DFT results

Calculations on RbReCl6 (R-3) (+0.5% biaxial strain in the (10-10) plane) with PBEsol yield a lowest ω_opt(Γ) (< 0 if imaginary) of 38.96 1/cm.